First-principles data

We ran HSE06//r2SCAN+rVV10 on F-substituted β-Si3N4(0001) (6.0 F/nm² and 6.0 NH/nm² before substitution, 2.0 N/nm² removed, 3 F added per N removed) (surface area of 1.50 nm² per cell) (remark: a rebuilt layer, which a real surface needn't reach) and found that its E_VBM − E_vac for the upper half of the slab is -7.51 eV and its conduction band minimum of the slab's upper half relative to vacuum is -1.36 eV. When initially bare AlN(10-10), after replacing 3.2 N per nm² by 3 Cl each (0.93 nm² cell) is calculated with HSE06//r2SCAN+rVV10, the E_VBM − E_vac for the upper half of the slab is -8.22 eV and the conduction band minimum of the slab's upper half relative to vacuum is -2.78 eV. When an initially adsorbate-free β-Ga2O3(010) surface in a rearranged configuration, with O atoms replaced at an areal density of 0.7 nm⁻², each by 2 Br (surface area of 1.37 nm² per cell) is calculated with HSE06//r2SCAN+rVV10 (remark: a rebuilt layer, which a real surface needn't reach), the E_VBM − E_vac for the upper half of the slab is -7.53 eV and the conduction band minimum of the slab's upper half relative to vacuum is -4.21 eV. We ran r2SCAN+rVV10 on monoclinic HfO2 with 6.9 S-for-O substitutions per nm² on its originally clean (-111) facet (surface area of 1.31 nm² per cell) (remark: a rebuilt layer, which a real surface needn't reach) and found that its E_VBM − E_vac for the upper half of the slab is -7.08 eV and its conduction band minimum of the slab's upper half relative to vacuum is -4.08 eV.